Computed values

Within r2SCAN, Ti2Pt2Ni2InAl (space group P-4m2) is found to have an a-axis length of 4.243 Å, a c of 6.515 Å, a D_calc of 10.55 g/cm^3, a mean NN distance of 2.623 Å, a shortest Al–neighbor distance in the first coordination shell of 2.569 Å and a largest Al–ligand distance in the first coordination shell of 2.594 Å. Ga2Ir3Sr (space group P6/mmm, no. 191) was studied in PBEsol, where its a-axis length equals 5.554 Å, its c equals 3.916 Å, its D_calc equals 12.76 g/cm^3 and its mean NN distance equals 2.643 Å. Within HSE06, SnInNaF6 (space group P312, no. 149) is found to have an a-axis length of 5.849 Å, a c of 5.775 Å, a D_calc of 3.596 g/cm^3, a mean NN distance of 2.111 Å, a shortest Na–neighbor distance in the first coordination shell of 2.333 Å and a largest Na–ligand distance in the first coordination shell of 2.333 Å. Within r2SCAN, AlGaN2 (space group P-4m2, no. 115) (at 10 GPa) is found to have an a-axis length of 3.095 Å, a c of 8.717 Å, a D_calc of 4.962 g/cm^3, a mean NN distance of 1.884 Å, a shortest N–neighbor distance in the first coordination shell of 1.864 Å and a largest N–ligand distance in the first coordination shell of 1.921 Å. AlPS3Se (space group P1, no. 1) was studied in r2SCAN, where its a-axis length equals 5.640 Å, its lattice parameter b equals 5.746 Å, its c equals 5.917 Å, its D_calc equals 2.705 g/cm^3 and its mean NN distance equals 2.119 Å. Within r2SCAN, MgSnP2 (space group I-42d) (+1.2% uniaxial strain along [110]) is found to have an a-axis length of 5.936 Å, a c of 11.41 Å, a D_calc of 3.385 g/cm^3, a mean NN distance of 2.527 Å, a shortest Mg–neighbor distance in the first coordination shell of 2.548 Å and a largest Mg–ligand distance in the first coordination shell of 2.558 Å. Within r2SCAN, SnCd4S5 (space group I4/mmm, no. 139) (at 2 GPa) is found to have an a-axis length of 3.884 Å, a c of 27.25 Å, a D_calc of 5.888 g/cm^3, a mean NN distance of 2.689 Å, a shortest S–neighbor distance in the first coordination shell of 2.672 Å and a largest S–ligand distance in the first coordination shell of 2.806 Å. Within PBEsol, Cu4AgNb (space group F-43m, no. 216) is found to have an a-axis length of 6.796 Å, a D_calc of 9.628 g/cm^3 and a mean NN distance of 2.541 Å. Within HSE06, GaTaO4 (space group Cmmm) is found to have an a-axis length of 6.471 Å, a lattice parameter b of 6.694 Å, a c of 3.024 Å, a D_calc of 7.979 g/cm^3, a mean NN distance of 1.975 Å and a shortest O–neighbor distance in the first coordination shell of 1.969 Å. Within r2SCAN, SrIrZn2 (space group Cm) is found to have an a-axis length of 7.534 Å, a lattice parameter b of 4.357 Å, a c of 5.939 Å, a D_calc of 7.717 g/cm^3, a mean NN distance of 2.664 Å and an average distance between Zn and its 6 nearest neighbours of 2.584 Å. Within HSE06, Tl2Fr2I3Br (space group Pm, no. 6) (+2% uniaxial strain along [001]) is found to have an a-axis length of 8.985 Å, a lattice parameter b of 5.214 Å, a c of 9.321 Å, a D_calc of 5.299 g/cm^3, a mean NN distance of 3.610 Å and a shortest Tl–neighbor distance in the first coordination shell of 3.539 Å. Au2AgTeSe3I (space group Cm, no. 8) (+1.5% uniaxial strain along [001]) was studied in r2SCAN, where its a-axis length equals 9.882 Å, its lattice parameter b equals 8.414 Å, its c equals 5.719 Å, its D_calc equals 7.020 g/cm^3, its mean NN distance equals 2.555 Å and its shortest Au–neighbor distance in the first coordination shell equals 2.461 Å.